Calculations on one Li atom on a perfect, vacancy-free 1T-HfS2 ML sheet (freestanding) (TS for passing through the sheet) with r²SCAN+rVV10 yield a distance from the sheet's mid-plane of 0.00 Å, a Bader charge of Li of 0.83 e, a shortest Li-S distance of 2.14 Å, a shortest Li-Hf distance of 2.37 Å and a deformation energy of the sheet of 2.41 eV.

With r²SCAN+rVV10, we obtain for one Ga atom on free-standing monolayer 1T-SnS2 with two S vacancies, one in each face and as close as they can be (at the transition state for passing through) a distance from the sheet's mid-plane of 0.84 Å, a Bader charge of Ga of 0.27 e, a Hirshfeld moment of Ga of 0.00 μB, a net spin moment of 1 μB, a shortest Ga-Sn distance of 2.52 Å and a deformation energy of the sheet of 1.61 eV.